{"compound": "thermally activated (plasma-free) ALD of CoSi2 on CoSi2(111) with Si termination, half-cycles in the order Co(CO)3(NO), SiH4", "system": "doses: 10 Pa for 2 s then 100 Pa for 10 s, with 5 s purges", "method": "a mean-field microkinetic model on r2SCAN+rVV10//rev-vdW-DF2 (worse than guessing on published processes)", "remark": "this model missed its lab check; the model has no sink for the precursor's carbon, so any that stays limits growth; saturation is unsure, as dense layers rebuild the surface; no growth of CoSi2, with solid Si3N4 favoured; that may be false, as this functional puts deposition too far uphill", "net Co atom uptake per ALD cycle at 100 °C [atoms/nm²]": 0.00, "net Si atom uptake per ALD cycle at 100 °C [atoms/nm²]": 0.00, "net Co atom uptake per ALD cycle at 200 °C [atoms/nm²]": 0.00, "net Si atom uptake per ALD cycle at 200 °C [atoms/nm²]": 0.00, "net Co atom uptake per ALD cycle at 400 °C [atoms/nm²]": 0.00, "net Si atom uptake per ALD cycle at 400 °C [atoms/nm²]": 0.00}